- trigonal AlAsSiSe (P3m1, trigonal): DFT (LDA) (remark: doubtful) electron effective mass 0.46 m_e
- orthorhombic CoHf2N (Cmcm, orthorhombic): DFT (r2SCAN) volume 13.8 Å³/atom